r²SCAN run on extra aluminum atom in a bond-switched, ordinary-density glassy SiO2 model, charge +3 e, most stable site in each amorphous cell, cell-averaged (remark: the glass is a bond-switching model) finished: QB(Al) = 2.60 e, net spin moment = 0 μ_B
r²SCAN + a Boltzmann size-effect model run on Mg2Ni3P (R-3m), (11-20) single crystal, in-plane transport perpendicular to [1-10-1], fully diffuse surface scattering (p = 0) (remark: not checked against measurements; its bulk resistivity comes from a calculation that missed its lab check) finished: resistivity at 295 K for a film thickness of 5 nm = 32.3 micro-ohm cm, resistivity at 295 K for a film thickness of 10 nm = 25.7 micro-ohm cm, resistivity at 295 K for a film thickness of 20 nm = 22.3 micro-ohm cm
rev-vdW-DF2 on r²SCAN+rVV10 geometries run on phosphorus-doped oxide (PSG) with 1 P per 8 Si (Si32P4O74 cell), reaction P-O + HCl → P-Cl + H-O of one molecule with one P-O bond, single reaction site picked for a low TS: breaking bond 1.6 Å, first shell of attacked P 4 O, first shell of leaving O 2 P, angle at leaving atom 133° (remark: the same calculation in r2SCAN+rVV10 missed its lab check on reaction energies; the glass is a bond-switching model) finished: energy of reaction from the separated gas molecule and glass, negative when energetically favored = 0.82 eV
transition-state theory on r²SCAN+rVV10 run on otherwise H-covered Si(110), reaction SiHCl3(g) → SiCl3* + H* (dissociative adsorption) at two top atoms that surface each other across a trough (bare Si and bare Si), 1.25 nm² cell (remark: this method missed its lab check on barriers) finished: log10[k(800 °C)/s⁻¹], starting from the adsorbed state = 11.7
transition-state theory on rev-vdW-DF2//r²SCAN+rVV10 run on a-SiO2 (4.1 OH/nm²), reaction [C2H2N3]* + HfCl4 → Cl* + [C2H2N3]HfCl3 at a full inhibitor layer of 1,2,4-triazole (bound by triazole + OH* → C2H2N3* + H2O; 3.4 per nm²), in-plane cell area 1.45 nm², pressure of the gas 10 Pa (remark: not checked against measurements; one patch of a glass that a learned potential made; the slab has a lower form; with estimated vibrations) finished: Ea for desorption of the gaseous product (Arrhenius, 250 °C) = 0.80 eV, log10 of the rate coefficient for desorption of the gaseous product in s⁻¹ at 250 °C = 11.5
one-shot HSE06 on r²SCAN+rVV10 orbitals and geometries run on a free-standing (01-11) film of 6 cation layers cut from hexagonal (P-3m1) La2O3, indexed on a 3.9 × 3.9 × 6.1 Å cell, 2×1 cell, with 5 H2O taken up on each face per 55 Å² cell (remark: not checked against measurements; sensitive to the arrangement of H; the k-mesh can miss a band edge) finished: electron affinity (EA) based on the bulk conduction band edge, averaged over the top and bottom surfaces = 1.10 eV
r²SCAN run on amorphous InGaZnO4 with a low mass density of 5.53 g cm⁻³, In atom (bonded to 6 O; 3.47 Å from the defect) at interstitial H (charge +1; as a hydroxyl; nearest metals Ga at 2.4 Å, Ga at 2.6 Å, Zn at 2.6 Å, Zn at 2.9 Å and Ga at 3.0 Å) (remark: not checked against measurements; a learned potential made the glass; without the cell's charged background, about 0.2 eV higher per unit of positive charge; with the core hole its sign may differ) finished: In 1s XPS binding energy shift (initial-state approximation) referenced to the mean of all In sites in the defect-free film = -0.03 eV, initial-state ΔBE(In 1s) vs. the same atom without the defect = 0.10 eV
r²SCAN molecular dynamics run on fluorinated monoclinic HfO2(-111), with 18.3 F per nm², one impact of a neutral 35 eV Ar atom, incident along the normal, aimed at a point 0.1 Å from the highest Hf atom, on a line that passes 0.54 Å from F 1.8 Å above the top and 0.10 Å from Hf at the top, slab at 0 K, depths below the host's highest atom, negative above it (remark: one trajectory, not a mean) finished: potential energy gain after 214.7 fs = 14.21 eV, potential energy gain after 298.1 fs = 12.03 eV
r²SCAN+rVV10 run on monoclinic (P21/c) HfO2 with Ca on 9.38% of the cation sites and compensating vacancies on 4.69% of the O sites, stress-free, one quasi-random Hf29Ca3O61 cell (remark: not checked against measurements; the polar phase is strongly distorted; a more distorted form of the stress-free polar phase is lower) finished: relative energy (polar Pca2_1 phase = 0) = -4.0 meV per formula unit
CCSD(T)//ωB97X-D3(BJ) run on gas-phase ion-pair formation e⁻ + AlMeBr2 → AlMeBr⁺ + Br⁻ + e⁻ (remark: not checked against measurements) finished: thermodynamic threshold energy at 0 K = 7.97 eV
ωB97M-V without VV10//ωB97X-D3(BJ) run on gaseous SiFClI, name: chlorofluoroiodosilyl radical (remark: not checked against measurements) finished: isotropic static electronic polarizability = 11.5 Å3
rev-vdW-DF2 run on lone rhodium adatom on suspended monolayer 1H-TaS2 with a tantalum monovacancy, where the adatom comes to rest finished: QB(Rh) = 0.39 e, μ_Rh (Hirshfeld) = 0.00 μ_B, net spin moment = 0 μ_B, r_min(Rh–S) = 2.21 angstrom
ωB97M-V//ωB97X-D3(BJ) run on gaseous GeF4(NH3), name: amminetetrafluorogermanium finished: adiabatic minus vertical energy of the cation (relaxed cation is a loose complex of fragments) = -2.65 eV
rev-vdW-DF2 run on TaCp(CO)4 adsorbed on Al-terminated Al3Ta(110) (remark: this method missed its lab check on binding energies) finished: harmonic Gibbs free energy of adsorption at 10 Pa and 200 °C = 0.57 eV, harmonic Gibbs free energy of adsorption at 10 Pa and 300 °C = 0.87 eV, harmonic Gibbs free energy of adsorption at 10 Pa and 400 °C = 1.17 eV
HSE run on 4H-SiC (P63mc), (V_C + V_Si) complex, 4H polytype, charge -1, spin 1/2, on the quasi-cubic site of C and the quasi-cubic site of Si, about Cs symmetry, nucleus: Si with 4 C at 1.81 to 1.91 Å, 3.67 Å from the atom with the most spin, mean of 2 alike finished: net spin within the atom's Voronoi cell = 0.001 electrons, p-projected spin magnetization within the atom's PAW sphere = -0.002 electrons, integrated d spin density inside the atomic PAW sphere = 0.002 electrons
CCSD(T)//PBE0-D3(BJ) run on gas-phase reaction Zn(iPr)2 + HF → Zn(iPr)F + C3H8 (remark: not checked against measurements) finished: reaction enthalpy change, ΔH_rxn (298 K) = -112.9 kJ mol⁻¹
r²SCAN run on amorphous In-Ga-Zn oxide (In:Ga:Zn = 2:2:1), O atom (bonded to 1 In, 2 Ga and 1 Zn; 3.90 Å from the defect) at interstitial H (charge -1; as H on metal; nearest metals Zn at 1.6 Å, In at 2.0 Å, In at 3.3 Å, Ga at 3.4 Å and In at 3.6 Å) (remark: such values missed their lab check; a learned potential made the glass; usually not the lowest form at this charge; includes a lasting rearrangement of the glass) finished: ¹⁷O quadrupolar coupling constant C_Q = -2.48 MHz, EFG tensor asymmetry = 0.22
r²SCAN with HSE06 band edges run on HfZrO4 (P-1), Cu on Zr's site, an ordered alloy (remark: less sure for a partly filled d or f shell; the carriers may be the host's own; a charge may not be stable; the host's gap may be too narrow; this method missed its lab check) finished: trap level Et − Ev (3+/2+) = 0.33 eV, trap depth Ec − Et (3+/2+) = 5.04 eV
B2GP-PLYP-D3(BJ)//ωB97X-D3(BJ) run on gas-phase dissociation V(O)Me2 → VMe2 + O (remark: not checked against measurements) finished: bond dissociation energy at 0 K = 6.84 eV
rev-vdW-DF2 run on CHCCHCHC adsorbed on N-terminated ε-TaN(10-11) finished: net Bader charge of the adsorbate = -2.26 e, Δφ on adsorption at 1.12 nm² per adsorbate = 0.00 eV, maximum harmonic vibrational wavenumber of the adsorbate = 2992 cm-1
LAK on r²SCAN geometries run on glassy Ga2O3, O atom (neighbours Ga at 1.87 Å (which has 4 O), Ga at 1.89 Å (4 O), Ga at 2.14 Å (5 O); 2.82 Å from the defect) at an O vacancy (charge +1; the missing O was bonded to 3 Ga; nearest metals Ga at 1.7 Å, Ga at 2.0 Å, Ga at 2.3 Å, Ga at 3.1 Å and Ga at 3.6 Å) (remark: a learned potential made the glass; this form is never the stable one in HSE06) finished: atomic s spin population ρs in the PAW sphere = 0.008 electrons, p-projected spin density integrated over the atomic PAW sphere = 0.057 electrons
GGA-PBEsol run on TiO2 in the α-PbO2 structure with 2 Ti replaced by La and 1 oxygen vacancy in a cell of 8 formula units, lowest-energy configuration found, zero stress (remark: the same calculation in r2SCAN+rVV10 missed its lab check; the rutile cell is probably only metastable; the rutile cell is partly reconstructed; the α-PbO2-type cell is probably only metastable; the α-PbO2-type cell is partly reconstructed; these methods wrongly put other TiO2 phases below rutile; the α-PbO2-type cell's phonons weren't tested) finished: energy relative to rutile = -132.0 meV per formula unit
r²SCAN+rVV10 run on amorphous AlN, reaction Al-N + NH3 → Al-NH2 + H-N of one molecule with one Al-N bond, at one 1.84 Å bond picked as typical, with the attacked Al bonded to 4 N, and the leaving N to 4 Al at angles of 85°, 126° and 129° to the bond (remark: barely checked against measurements; a learned potential made the glass; other bonds change too; probably about 0.2 eV too low, to judge by coupled cluster on molecules; the search is unsure in glasses with a metal; the attacked bond doesn't fully break) finished: activation energy Ea from the lowest-energy pre-reaction state at the bond = 0.74 eV
transition-state theory on rev-vdW-DF2//r²SCAN+rVV10 (no better than guessing on published processes) run on bare W(110) versus amorphous SiO2 with 4.1 OH per nm², initial uptake of tris(tert-butoxy)(hydroxy)silane with no inhibitor, precursor at 10 Pa (remark: this method missed its lab check on sticking probabilities; first steps on ideal surfaces, not a film's selectivity; one patch of a glass that a learned potential made; the limits are for a further step that takes 1 s or no time; the slab has a lower form; this approach missed its lab check on selectivity) finished: lower estimate of log10 of the relative uptake rate, W(110) vs. SiO2, at T = 150 °C = 0.0, lower estimate of log10 of the relative uptake rate, W(110) vs. SiO2, at T = 250 °C = 5.5, lower estimate of log10 of the relative uptake rate, W(110) vs. SiO2, at T = 350 °C = 5.8, upper bound of log_10(r_W(110)/r_SiO2), r = uptake rate, at 150 °C = 5.4, upper bound of log_10(r_W(110)/r_SiO2), r = uptake rate, at 250 °C = 7.8, upper bound of log_10(r_W(110)/r_SiO2), r = uptake rate, at 350 °C = 7.7